When Sn2SSe (R-3m) (R-3m order with 50% unlike pairs) is calculated with DFT (PBE), the energy measured from that of the R-3m ordering with an unlike-pair fraction of 12% is 0.248 meV per atom.